Calculated properties

ZrPd$_9$Sb$_2$ (P4/mmm, no. 123), neutral vacancy on the palladium sublattice (site 4 of 4), 24-atom supercell
functional: DFT (r2SCAN)
mean outward shift of the defect site's first shell of neighbours: -0.036 Å
largest shift of a host atom: 0.111 Å

MoRh$_2$ (Cmcm, no. 63), neutral rhodium antisite on the molybdenum site, 36-atom supercell
functional: DFT (r2SCAN)
mean outward shift of the defect site's first shell of neighbours: -0.003 Å
largest shift of a host atom: 0.052 Å

IrGeP (Pmn2$_1$, no. 31), neutral germanium antisite on the phosphorus site, 24-atom supercell
functional: DFT (r2SCAN)
mean outward shift of the defect site's first shell of neighbours: 0.086 Å
largest shift of a host atom: 0.102 Å

Ge8S3Se4Te (Pm), neutral Se vacancy (site 4 of 4), 32-atom cell
functional: r2SCAN+rVV10
mean outward shift of the defect site's first shell of neighbours: -0.427 Å
largest shift of a host atom: 0.532 Å

copper cadmium germanium selenide (Cu$_2$CdGeSe$_4$) (Pc, no. 7), neutral germanium antisite on the cadmium site, 32-atom supercell
functional: DFT (r2SCAN)
mean outward shift of the defect site's first shell of neighbours: 0.054 Å
largest shift of a host atom: 0.330 Å

Co$_2$AuSn (Pmmm, no. 47), neutral vacancy on the tin sublattice, in-plane biaxial strain of +1%, (100)-oriented ({110} in the tetragonal setting), supercell size 32 atoms
functional: DFT (PBEsol)
mean outward shift of the defect site's first shell of neighbours: -0.168 Å
largest shift of a host atom: 0.270 Å

Al$_6$PAs$_3$Sb$_2$ (Pm, no. 6), neutral vacancy on the antimony sublattice (site 2 of 2), 24-atom supercell
functional: DFT (r2SCAN)
mean outward shift of the defect site's first shell of neighbours: -0.205 Å
largest shift of a host atom: 0.440 Å

SrPtAl6 (P4/mmm), neutral Al vacancy (5-fold site), 32-atom cell
functional: DFT (r2SCAN)
mean outward shift of the defect site's first shell of neighbours: -0.022 Å
largest shift of a host atom: 0.052 Å

Y$_8$NSe$_3$S$_3$ (R$\bar{3}$m, no. 166), neutral vacancy on the sulfur sublattice, 30-atom supercell
functional: DFT (r2SCAN)
mean outward shift of the defect site's first shell of neighbours: -0.032 Å
largest shift of a host atom: 0.056 Å

BaAu12 (C2/m), neutral Au vacancy (site 4 of 6), 26-atom cell
functional: DFT (PBEsol)
mean outward shift of the defect site's first shell of neighbours: -0.036 Å
largest shift of a host atom: 0.257 Å

PtCuAl$_4$ (C2/m, no. 12), neutral vacancy on the aluminum sublattice (next to 1 Cu and 3 Pt), 36-atom supercell
functional: DFT (r2SCAN)
mean outward shift of the defect site's first shell of neighbours: -0.017 Å
largest shift of a host atom: 0.057 Å

ScHf4In5 (P4/mmm), neutral Sc vacancy, 40-atom cell
functional: DFT (r2SCAN)
mean outward shift of the defect site's first shell of neighbours: -0.024 Å
largest shift of a host atom: 0.052 Å

Y$_5$Ir$_4$Pd (P4/mmm, no. 123), neutral vacancy on the iridium sublattice (site 1 of 2), 40-atom supercell
functional: DFT (r2SCAN)
mean outward shift of the defect site's first shell of neighbours: -0.001 Å
largest shift of a host atom: 0.047 Å

AuSn4Sb3 (Pmn21), neutral Sn-on-Au antisite, 32-atom cell
functional: DFT (PBEsol)
mean outward shift of the defect site's first shell of neighbours: 0.242 Å
largest shift of a host atom: 1.909 Å

YNi$_4$In (F$\bar{4}$3m, no. 216), neutral vacancy on the yttrium sublattice, 24-atom supercell
functional: DFT (r2SCAN)
mean outward shift of the defect site's first shell of neighbours: -0.094 Å
largest shift of a host atom: 0.498 Å

Cu$_5$AsSe$_6$ (C2/m, no. 12), neutral vacancy on the selenium sublattice (site 1 of 2), 36-atom supercell
functional: DFT (r2SCAN)
mean outward shift of the defect site's first shell of neighbours: -0.031 Å
largest shift of a host atom: 0.505 Å

BeHg$_3$Zn$_2$Te$_6$ (Cm, no. 8), neutral vacancy on the zinc sublattice (site 2 of 2), 36-atom supercell
functional: DFT (r2SCAN)
mean outward shift of the defect site's first shell of neighbours: -0.138 Å
largest shift of a host atom: 0.185 Å

Au5Ag2Zn5 (C2/m), neutral Au vacancy (next to 2 Ag, 3 Au and 7 Zn), 36-atom cell
functional: DFT (r2SCAN)
mean outward shift of the defect site's first shell of neighbours: -0.085 Å
largest shift of a host atom: 0.355 Å

RaCdSbF (P4/nmm, no. 129), neutral antimony antisite on the cadmium site, 32-atom supercell
functional: DFT (r2SCAN)
mean outward shift of the defect site's first shell of neighbours: 0.073 Å
largest shift of a host atom: 0.136 Å

YIn$_6$GaN$_8$ (P$\bar{4}$2m, no. 111), neutral yttrium antisite on the indium site (site 2 of 3), 32-atom supercell
functional: DFT (r2SCAN)
mean outward shift of the defect site's first shell of neighbours: 0.057 Å
largest shift of a host atom: 0.057 Å

ordered InP$_{0.625}$As$_{0.375}$ (P3m1, no. 156), neutral vacancy on the indium sublattice (site 3 of 8), 48-atom supercell
functional: DFT (r2SCAN)
mean outward shift of the defect site's first shell of neighbours: -0.255 Å
largest shift of a host atom: 0.361 Å

tetragonal Fe1 Nb1 Pd14 (P4/mmm, no. 123), neutral Pd vacancy (site 3 of 5), 32 atoms/cell
functional: DFT (r2SCAN)
mean outward shift of the defect site's first shell of neighbours: -0.024 Å
largest shift of a host atom: 0.038 Å

Ag$_3$GeS$_4$ (I$\bar{4}$2m, no. 121), neutral vacancy on the germanium sublattice, 32-atom supercell
functional: DFT (r2SCAN)
mean outward shift of the defect site's first shell of neighbours: -0.246 Å
largest shift of a host atom: 0.276 Å

Au$_7$AgGa$_2$Sb$_2$ (I4/mmm, no. 139), neutral vacancy on the gold sublattice (10-fold site), 24-atom supercell
functional: DFT (r2SCAN)
mean outward shift of the defect site's first shell of neighbours: -0.023 Å
largest shift of a host atom: 0.087 Å

ordered Ge$_{0.7}$Si$_{0.3}$ (Cm, no. 8), neutral vacancy on the germanium sublattice (site 2 of 7), 30-atom supercell
functional: DFT (r2SCAN)
mean outward shift of the defect site's first shell of neighbours: -0.273 Å
largest shift of a host atom: 0.399 Å

AlPSSe$_3$ (P1, no. 1), neutral selenium antisite on the sulfur site, 36-atom supercell
functional: hybrid DFT (HSE06)
mean outward shift of the defect site's first shell of neighbours: 0.056 Å
largest shift of a host atom: 0.076 Å

BaCaMgAu$_2$ (I$\bar{4}$m2, no. 119), neutral vacancy on the calcium sublattice, 25-atom supercell
functional: DFT (r2SCAN)
mean outward shift of the defect site's first shell of neighbours: -0.123 Å
largest shift of a host atom: 0.331 Å

SrPt$_3$Ga$_2$ (P6/mmm, no. 191), neutral vacancy on the gallium sublattice, 36-atom supercell
functional: DFT (r2SCAN)
mean outward shift of the defect site's first shell of neighbours: -0.017 Å
largest shift of a host atom: 0.147 Å

Fe$_4$Ni$_3$ (P$\bar{1}$, no. 2), neutral vacancy on the nickel sublattice (site 2 of 3), 28-atom supercell
functional: DFT (r2SCAN)
mean outward shift of the defect site's first shell of neighbours: -0.017 Å
largest shift of a host atom: 0.084 Å

NiTl$_2$OsO$_6$ (Fm$\bar{3}$m, no. 225), neutral vacancy on the nickel sublattice, 40-atom supercell
functional: DFT (r2SCAN)
remark: not the ground state
mean outward shift of the defect site's first shell of neighbours: 0.143 Å
largest shift of a host atom: 0.600 Å

CdZn3Te4 (P1), neutral Zn-on-Cd antisite, 32-atom cell
functional: DFT (r2SCAN)
mean outward shift of the defect site's first shell of neighbours: -0.144 Å
largest shift of a host atom: 0.157 Å

Pb2CdTe3 (P-3m1), neutral Cd vacancy, 24-atom cell
functional: DFT (r2SCAN)
mean outward shift of the defect site's first shell of neighbours: 0.065 Å
largest shift of a host atom: 0.153 Å